compound, symmetry, system, method, result
barium platinate, Cmcm, -, DFT-r2SCAN, bulk modulus B0 154 GPa
Ba₂AsI, R3m, -, DFT-HSE06, theoretical minimum vertical band gap 2.057 eV
AgTi₄, I4/mmm, constrained to the AgAl₄ lattice, DFT-HSE06, lowest optical phonon frequency at Γ (imaginary shown as negative) 108.2 cm^-1
ordered Cd₀.₂₅Zn₀.₇₅Te, P4̄m2, -, DFT-r2SCAN, theoretical Eg 1.54 eV